{"compound": "GaScN2(0 1 0) surface", "space_group": "C2/m", "system": "d_slab = 6.2 Å", "method": "r2SCAN", "remark": "doubtful: the cells may differ in a second way, such as a distortion that only some of them made, so their differences needn't come from the stated change", "mean NN distance [Å]": 1.963, "extent of the slab's atomic coordinates along the surface normal [Å]": 5.369, "minimum atomic pair distance r_min [Å]": 1.894}
{"compound": "TaSr2N3(0 0 1) surface", "space_group": "C2/c", "system": "d_slab = 18.7 Å", "method": "HSE06", "mean NN distance [Å]": 2.130, "extent of the slab's atomic coordinates along the surface normal [Å]": 17.56, "minimum atomic pair distance r_min [Å]": 1.864}
{"compound": "FeOsBaO6(11-20) surface", "space_group": "P312", "system": "d_slab = 10.2 Å", "method": "r2SCAN", "mean NN distance [Å]": 1.904, "extent of the slab's atomic coordinates along the surface normal [Å]": 11.19, "minimum atomic pair distance r_min [Å]": 1.668}
{"compound": "Al3Cr2(0 0 1) surface", "space_group": "P4132", "system": "d_slab = 6.5 Å", "method": "PBEsol", "remark": "doubtful", "mean NN distance [Å]": 2.484, "extent of the slab's atomic coordinates along the surface normal [Å]": 5.887, "minimum atomic pair distance r_min [Å]": 2.260}
{"compound": "Cu4Pt5(1 0 0) surface", "space_group": "I4/mmm", "system": "d_slab = 4.0 Å", "method": "r2SCAN", "mean NN distance [Å]": 2.544, "extent of the slab's atomic coordinates along the surface normal [Å]": 2.672, "minimum atomic pair distance r_min [Å]": 2.435}
{"compound": "TaGaSrO5(0 1 0) surface", "space_group": "C2/c", "system": "d_slab = 9.2 Å", "method": "HSE06", "mean NN distance [Å]": 1.876, "extent of the slab's atomic coordinates along the surface normal [Å]": 8.340, "minimum atomic pair distance r_min [Å]": 1.671}
{"compound": "Co3Ir(11-20) surface", "space_group": "P-6m2", "system": "d_slab = 3.9 Å", "method": "PBEsol", "mean NN distance [Å]": 2.361, "extent of the slab's atomic coordinates along the surface normal [Å]": 2.461, "minimum atomic pair distance r_min [Å]": 2.205}
{"compound": "Sn2La4O(1 0 0) surface", "space_group": "I4/mmm", "system": "d_slab = 4.8 Å", "method": "r2SCAN", "mean NN distance [Å]": 2.831, "extent of the slab's atomic coordinates along the surface normal [Å]": 3.483, "minimum atomic pair distance r_min [Å]": 2.254}
{"compound": "SnNi2Y2(1 0 0) surface", "space_group": "P4/mbm", "system": "d_slab = 7.3 Å", "method": "r2SCAN", "mean NN distance [Å]": 2.625, "extent of the slab's atomic coordinates along the surface normal [Å]": 5.984, "minimum atomic pair distance r_min [Å]": 2.439}
{"compound": "ZnCuPd3(0 1 0) surface", "space_group": "Cmcm", "system": "d_slab = 8.3 Å", "method": "r2SCAN", "mean NN distance [Å]": 2.564, "extent of the slab's atomic coordinates along the surface normal [Å]": 6.272, "minimum atomic pair distance r_min [Å]": 2.554}
{"compound": "NpAsS(1 0 0) surface", "space_group": "P4/nmm", "system": "d_slab = 3.8 Å", "method": "PBEsol", "mean NN distance [Å]": 2.597, "extent of the slab's atomic coordinates along the surface normal [Å]": 3.103, "minimum atomic pair distance r_min [Å]": 2.540}
{"compound": "ScNbCo2", "space_group": "P4/mmm", "system": "(110) surface, 8.6 Å film", "method": "PBEsol", "mean NN distance [Å]": 2.484, "extent of the slab's atomic coordinates along the surface normal [Å]": 6.793, "minimum atomic pair distance r_min [Å]": 2.376}
{"compound": "Pd8W(1 1 0) surface", "space_group": "I4/mmm", "system": "d_slab = 5.8 Å", "method": "r2SCAN", "mean NN distance [Å]": 2.674, "extent of the slab's atomic coordinates along the surface normal [Å]": 3.809, "minimum atomic pair distance r_min [Å]": 2.667}
{"compound": "WNb(1 1 1) surface", "space_group": "Fd-3m", "system": "d_slab = 11.1 Å", "method": "r2SCAN", "mean NN distance [Å]": 2.681, "extent of the slab's atomic coordinates along the surface normal [Å]": 9.857, "minimum atomic pair distance r_min [Å]": 2.627}
{"compound": "InNi2PdSb(11-20) surface", "space_group": "P3m1", "system": "d_slab = 8.4 Å", "method": "r2SCAN", "mean NN distance [Å]": 2.544, "extent of the slab's atomic coordinates along the surface normal [Å]": 6.667, "minimum atomic pair distance r_min [Å]": 2.425}
{"compound": "CoGe2(1 0 1) surface", "space_group": "I4/mcm", "system": "d_slab = 3.8 Å", "method": "r2SCAN", "mean NN distance [Å]": 2.366, "extent of the slab's atomic coordinates along the surface normal [Å]": 2.349, "minimum atomic pair distance r_min [Å]": 2.349}
{"compound": "YNaSSe(11-20) surface", "space_group": "R3m", "system": "d_slab = 6.0 Å", "method": "HSE06", "mean NN distance [Å]": 2.710, "extent of the slab's atomic coordinates along the surface normal [Å]": 4.335, "minimum atomic pair distance r_min [Å]": 2.578}
{"compound": "vacancy-ordered double perovskite Cs2TeBr6", "space_group": "Fm-3m", "system": "(111) surface, 6.3 Å film", "method": "HSE06", "mean NN distance [Å]": 2.941, "extent of the slab's atomic coordinates along the surface normal [Å]": 3.117, "minimum atomic pair distance r_min [Å]": 2.708}
{"compound": "VTaNa2Se4(11-20) surface", "space_group": "P-6m2", "system": "d_slab = 6.9 Å", "method": "r2SCAN", "mean NN distance [Å]": 2.566, "extent of the slab's atomic coordinates along the surface normal [Å]": 5.893, "minimum atomic pair distance r_min [Å]": 2.288}
{"compound": "Ni3In4", "space_group": "C2/m", "system": "(110) surface, 11.6 Å film", "method": "r2SCAN", "mean NN distance [Å]": 2.547, "extent of the slab's atomic coordinates along the surface normal [Å]": 10.77, "minimum atomic pair distance r_min [Å]": 2.453}
{"compound": "W2SeTe3", "space_group": "Pmc21", "system": "2D sheet, 2-layer", "method": "r2SCAN+rVV10", "mean NN distance [Å]": 2.628, "height difference Δz between the highest and lowest atoms [Å]": 10.73, "mean spacing of neighbouring layers [Å]": 7.049}
{"compound": "MoTa2N3(11-20) surface", "space_group": "P-6m2", "system": "d_slab = 7.3 Å", "method": "r2SCAN", "mean NN distance [Å]": 2.121, "extent of the slab's atomic coordinates along the surface normal [Å]": 5.692, "minimum atomic pair distance r_min [Å]": 2.046}
{"compound": "Sn2Ca2AsP", "system": "(110) slab, around 12 angstroms thick, outermost calcium swapped out for strontium", "method": "PBEsol", "mean NN distance [Å]": 2.638, "height difference Δz between the highest and lowest atoms [Å]": 9.168, "nearest-neighbor distance between a substituted site and the rest of the film [Å]": 2.950}
{"compound": "Bi2Ni2ZrMg(1 1 0) surface", "space_group": "I-42d", "system": "d_slab = 4.4 Å", "method": "r2SCAN", "mean NN distance [Å]": 2.508, "extent of the slab's atomic coordinates along the surface normal [Å]": 2.881, "minimum atomic pair distance r_min [Å]": 2.342}
{"compound": "alpha-UNa2O4(1 0 0) surface", "system": "d_slab = 5.7 Å", "method": "HSE06", "mean NN distance [Å]": 2.089, "extent of the slab's atomic coordinates along the surface normal [Å]": 4.829, "minimum atomic pair distance r_min [Å]": 1.861}
{"compound": "B-Ta2O5(0 0 1) surface", "space_group": "C2/c", "system": "d_slab = 8.1 Å", "method": "HSE06", "mean NN distance [Å]": 1.837, "extent of the slab's atomic coordinates along the surface normal [Å]": 9.181, "minimum atomic pair distance r_min [Å]": 1.727}
{"compound": "Al2Pt4LaMg(11-20) surface", "space_group": "R-3m", "system": "d_slab = 6.4 Å", "method": "r2SCAN", "mean NN distance [Å]": 2.597, "extent of the slab's atomic coordinates along the surface normal [Å]": 5.145, "minimum atomic pair distance r_min [Å]": 2.478}
{"compound": "Cu3Au-type SnPt3(3 1 1) surface", "system": "d_slab = 3.6 Å", "method": "r2SCAN", "mean NN distance [Å]": 2.650, "extent of the slab's atomic coordinates along the surface normal [Å]": 3.119, "minimum atomic pair distance r_min [Å]": 2.600}
{"compound": "AgBSe2(1 1 0) surface", "space_group": "I-42d", "system": "d_slab = 4.0 Å", "method": "HSE06", "mean NN distance [Å]": 2.101, "extent of the slab's atomic coordinates along the surface normal [Å]": 3.429, "minimum atomic pair distance r_min [Å]": 1.925}
{"compound": "ZnAuCa4(1 1 0) surface", "space_group": "P4/mmm", "system": "d_slab = 10.3 Å", "method": "r2SCAN", "mean NN distance [Å]": 3.024, "extent of the slab's atomic coordinates along the surface normal [Å]": 7.919, "minimum atomic pair distance r_min [Å]": 2.970}
{"compound": "La2SbTe3", "space_group": "P4/nmm", "system": "(100) surface, 11.1 Å film", "method": "r2SCAN", "mean NN distance [Å]": 3.180, "extent of the slab's atomic coordinates along the surface normal [Å]": 9.848, "minimum atomic pair distance r_min [Å]": 3.033}
{"compound": "AlCo2Ti", "system": "(100) slab, around 9 Å in thickness, indices relative to the ordered structure's axes, outermost Al exchanged for Ni", "method": "PBEsol", "mean NN distance [Å]": 2.367, "height difference Δz between the highest and lowest atoms [Å]": 7.660, "nearest-neighbor distance between a substituted site and the rest of the film [Å]": 2.409}